{"compound": "reaction [MoO(H2O)5]²⁺ ⇌ [Mo(OH)3(H2O)3]⁺ + H⁺ in aqueous solution", "method": "r²SCAN-D4/SMD//B3LYP-D4 with 12 explicit outer waters", "remark": "the same calculation in ωB97M-V/SMD missed its lab check; the method's mean absolute error on like measurements is 2.6 log units; a structure keeps a stray imaginary mode", "pK_a at 25 °C": -5.7}
{"compound": "the gas-phase dissociative electron attachment e⁻ + InMe2(NHtBu) → InMe2 + NHtBu⁻", "method": "PBE0-D3(BJ)//ωB97X-D3(BJ)", "remark": "not checked against measurements", "thermodynamic threshold (T = 0 K) [eV]": 2.25}
{"compound": "R-stacked bilayer WS2 sliding from the AbA BcB to the AbA CaC configuration", "system": "compressive normal stress of 2 GPa across the layers, letters run bottom to top, capital letters denote anions", "method": "optB86b-vdW", "remark": "the same calculation in r2SCAN+rVV10 missed its lab check; sensitive to the choice of valence shells", "shear domain wall width (Frenkel-Kontorova model) [nm]": 3.23}
{"compound": "rutile TiO2 with 1 Mg for Ti and 2 F for O in 16 formula units", "system": "lowest arrangement found, stress-free, space group Cm, the ideal rutile cell's axes a ≤ b", "method": "DFT (PBEsol)", "remark": "the same calculation in r2SCAN+rVV10 missed its lab check; functionals disagree on whether it's polar; the soft mode is very sensitive to the pseudopotentials; the cell is polar, so this may be a frozen ferroelectric's response; undoped rutile TiO2 comes out much too soft", "soft-mode frequency along the a axis [cm⁻¹]": 37, "frequency of the soft mode polarized along b [cm⁻¹]": 37, "soft phonon frequency for polarization along c [cm⁻¹]": 68, "a-axis soft-mode contribution normalized to the a-axis ionic dielectric constant": 0.59, "soft-mode share of the b-axis lattice permittivity": 0.59, "relative contribution of the soft mode to the lattice dielectric constant along c": 0.12}